Calculated properties

Compound & Symmetry & Method & Remark & Net moment [μB/atom] \\
\hline
Al2Be7CuMn2 & R-3m & DFT-PBEsol & - & 0.11 \\
TaC2O6 & Pbam & r²SCAN+rVV10 & - & 0.00 \\
Ge2ReO6 & P-31m & DFT-r2SCAN & - & 0.00 \\
ZrTiGe2N5 & Cmcm & DFT-r2SCAN & the magnetic order is undecided & 0.08 \\
TlCs4Cl6 & P4/mnc & r²SCAN+rVV10 & - & 0.00 \\
InAgS2 & P63mc & DFT-r2SCAN & - & 0.00 \\
TiAlAs2 & Pmn21 & r²SCAN+rVV10 & - & 0.00 \\
TiMnCu2O6 & P-1 & r²SCAN+U & - & 0.00 \\
SrCoPdAs2 & I-4m2 & DFT-r2SCAN & - & 0.00 \\
Cr2CN & C2/m & DFT-r2SCAN & - & 0.00 \\
ZnCo4 & R-3m & DFT-r2SCAN & the magnetic order is undecided & 0.00 \\
BeF2 & C2/c & r²SCAN0 & - & 0.00 \\
Mo3AlN5 & Pmn21 & DFT-r2SCAN & - & 0.00 \\
Sn4SbSe7 & Cm & rev-vdW-DF2 & - & 0.00 \\
Al5GaBe2Si2N10 & P21 & DFT-r2SCAN & - & 0.00 \\
Ba2O3 & C2/m & DFT-r2SCAN & - & 0.00 \\